DFT results

Sr2Pt4ZnAs3 in P-4m2 by r2SCAN meta-GGA -> width of hyperbolic range 0.00 eV, mean interband ε2 from 800 to 2500 nm 20
YbSi3 in I4/mmm by r2SCAN meta-GGA -> width of hyperbolic range 0.00 eV, mean interband ε2 from 800 to 2500 nm 54
YThAl6 in P-6m2 by r2SCAN meta-GGA -> width of hyperbolic range 0.00 eV, mean interband ε2 from 800 to 2500 nm 51
LaAg₅ in P6/mmm, hexagonal by r2SCAN meta-GGA -> width of hyperbolic range 0.00 eV, mean interband ε2 from 800 to 2500 nm 32
Y₂Al₃Sn in Pmm2, orthorhombic by r2SCAN meta-GGA -> width of hyperbolic range 0.00 eV, mean interband ε2 from 800 to 2500 nm 16
PaIrAl₅ in P4/mmm, tetragonal by r2SCAN meta-GGA -> width of hyperbolic range 0.00 eV, mean interband ε2 from 800 to 2500 nm 24
BaCaMg₂In₄ in R-3m, rhombohedral by r2SCAN meta-GGA -> width of hyperbolic range 0.00 eV, mean interband ε2 from 800 to 2500 nm 43
La2Pd3GaSn4 in P-4m2 by r2SCAN meta-GGA -> width of hyperbolic range 0.00 eV, mean interband ε2 from 800 to 2500 nm 25
Ta4Nb3Mo4 in C2/m by r2SCAN meta-GGA -> width of hyperbolic range 0.00 eV, mean interband ε2 from 800 to 2500 nm 41
CoRuZnGa in I-4m2 by r2SCAN meta-GGA -> width of hyperbolic range 0.00 eV, mean interband ε2 from 800 to 2500 nm 33
La₂Rh₂Zn₁₅ in R-3m, rhombohedral by r2SCAN meta-GGA -> width of hyperbolic range 0.00 eV, mean interband ε2 from 800 to 2500 nm 61
Ca₂Ir₃AgGe₄ in P-4m2, tetragonal by r2SCAN meta-GGA -> width of hyperbolic range 0.00 eV, mean interband ε2 from 800 to 2500 nm 45